Calculated properties

crystal & space group & system & method & remark & density of states N(E) averaged over approximately E$_F$ ± 0.4 eV [states/eV per atom] \\
\hline
Nb$_2$Sn$_2$S$_7$Se & P3m1 & point defect V$_{Nb}$ (q = 0) (next to 3 S and 3 Se), 36-atom cell & vdW-DF2 & - & 0.281 \\
W$_2$Se$_3$Te & - & point defect S$_{Se}$ (site 1 of 3) in a sheet, 16.7% S & PBEsol & - & 0.239 \\
Ta7In & Cmmm & Hg substituting for In, 16.7% Hg & r2SCAN & - & 0.804 \\
Sc$_2$Pt$_3$CuSi$_4$ & P-4m2 & - & OFR2 & - & 0.445 \\
Sc$_3$Ge$_4$ & Cmcm & point defect V$_{Ge}$ (q = 0) (next to 3 Ge and 6 Sc), 42-atom cell & r²SCAN+rVV10 & - & 0.396 \\
In$_2$Al$_2$N$_3$Sb & Pm & - & r2SCAN & - & 0.124 \\
Co2AlSi2 & P-3m1 & Ni substituting for Co, 1 in 18 & HSE06 & - & 0.216 \\
Mg$_2$Pt$_3$Si & R-3m & - & r2SCAN & doubtful: the average over energy may be far from the value at the Fermi level itself, and can even change the other way & 0.246 \\